When Cd5HgZn2S8 (P3m1) is calculated with DFT-PBEsol (remark: doubtful), the ⟨ε∞⟩ is 6.800, the lattice thermal conductivity (κxx + κyy + κzz)/3 at room temperature is 2.988 W/mK, the κL (⊥ c, 300 K) is 3.524 W/mK, the κph ∥ c at room temperature is 1.916 W/mK, the mean phonon thermal conductivity κph at room temperature, excluding phonon-isotope scattering is 3.057 W/mK and the polarization-averaged long-wavelength refractive index is 2.608.
We ran DFT-PBEsol on Sr4OSe3 (R-3m) (remark: doubtful: differences from other cells or methods may come from unequal k-meshes, smearings or other settings) and found that its ⟨ε∞⟩ is 5.290.
We ran DFT-PBEsol on Bi3YO4Se2 (Amm2) and found that its ⟨ε∞⟩ is 10.55 and its polarization-averaged long-wavelength refractive index is 3.248.
When MoLiRbO4 (I-4) is calculated with EV93, the ⟨ε∞⟩ is 2.536, the polarization-averaged long-wavelength refractive index is 1.592 and the Δn (ne − no) is 0.007.
We ran r2SCAN+D4 on ordered SrS0.2Se0.8 (I4/mmm) and found that its ⟨ε∞⟩ is 4.606, its polarization-averaged long-wavelength refractive index is 2.146 and its Δn (ne − no) is -0.001.
When Li2LaNaCl6 (R3) is calculated with DFT-PBEsol, the ⟨ε∞⟩ is 3.068, the polarization-averaged long-wavelength refractive index is 1.752 and the Δn (ne − no) is -0.021.
When NbIn3S4 (I-43m) is calculated with AM05, the ⟨ε∞⟩ is 8.781, the polarization-averaged long-wavelength refractive index is 2.963 and the Δn (ne − no) is 0.000.
We ran AK13 on SrSnO3 (Imma) and found that its ⟨ε∞⟩ is 3.776 and its polarization-averaged long-wavelength refractive index is 1.943.
We ran SOGGA on ordered Cs0.5K0.5InO (Cm) (remark: doubtful) and found that its ⟨ε∞⟩ is 5.946 and its polarization-averaged long-wavelength refractive index is 2.438.
When ordered Zn1.5Cd0.5OSe (C2) is calculated with DFT-r2SCAN (remark: doubtful), the ⟨ε∞⟩ is 6.385 and the polarization-averaged long-wavelength refractive index is 2.527.
When CdZn2BeSe4 (P-42m) is calculated with DFT (LDA) (remark: doubtful), the ⟨ε∞⟩ is 7.293 and the polarization-averaged long-wavelength refractive index is 2.701.
When ordered Ba1.5Ca1.5SrTa2O9 (P-6) is calculated with DFT-PBEsol, the ⟨ε∞⟩ is 3.857, the polarization-averaged long-wavelength refractive index is 1.964 and the Δn (ne − no) is -0.127.